At the DFT (r2SCAN) level, a tungsten-on-hafnium substitution adjacent to a hydrogen interstitial (W_{Hf}–Hᵢ) in monoclinic HfO₂ (net magnetization 1 μB (q = -2), 0 μB (q = -3)) (remark: such barriers missed their lab check, and real ones can be far lower) shows a classical e⁻ capture barrier (CCD curve crossing, q_initial = -2) of 0.10 eV and a Marcus barrier for electron capture in charge state -2 of 0.10 eV.